DFT results

When SrPtZn [P-62m] is calculated with DFT-LDA, the average volume per atom is 20.5 Å³ per atom.
When K$_2$PtAs$_2$ [#63] is calculated with r²SCAN+D3(BJ)-ATM, the average volume per atom is 27.4 Å³ per atom.
When MoCr$_4$ [#87] is calculated with r²SCAN+rVV10, the average volume per atom is 12.2 Å³ per atom.
We ran WC on Ba$_2$La$_4$Sb$_3$O$_2$ [#139] and found that its average volume per atom is 29.9 Å³ per atom.
We ran DFT (r2SCAN) on Sc$_5$SiS$_4$ [#87] and found that its average volume per atom is 18.3 Å³ per atom.
We ran DFT (r2SCAN) on Co$_2$AgAl$_3$ [#123] and found that its average volume per atom is 12.9 Å³ per atom.
We ran DFT (PBEsol) on LaRhNiSnSb [#129] and found that its average volume per atom is 20.1 Å³ per atom.
When CoPtNi$_2$ [#119] is calculated with DFT (r2SCAN), the average volume per atom is 12.0 Å³ per atom.
We ran MACE-MPA-0 (machine-learned potential) on W$_2$Pt$_4$Ni$_3$ [#12] and found that its average volume per atom is 14.1 Å³ per atom.
We ran DFT (PBEsol) on Ba2As3P3 [Cm] and found that its average volume per atom is 25.5 Å³ per atom.
When Zr6Ni2LiCu3Al6 [P-6] is calculated with MACE-MPA-0 (machine-learned potential), the average volume per atom is 16.5 Å³ per atom.
We ran DFT (PBEsol) on SrTaF$_7$ [#11] and found that its average volume per atom is 13.1 Å³ per atom.